Simulation summary

According to SevenNet-0+D3(BJ) (machine-learned potential), Ti₂N₂FBr (space group Pmm2) has a GH of 31.01 GPa, a Young's modulus (Voigt–Reuss–Hill average) of 78.57 GPa and a Poisson's ratio (Voigt–Reuss–Hill average) of 0.267.

According to GGA-PBEsol, BaPbH6 (space group R-3m) (at 12 GPa) has a lattice constant a of 6.639 Å, a c-axis length of 6.584 Å, a density of 6.950 g/cc, a mean NN distance of 1.970 Å, a d_min(Ba–first shell) of 2.397 Å and a distance from Ba to its farthest first-shell neighbor of 2.498 Å.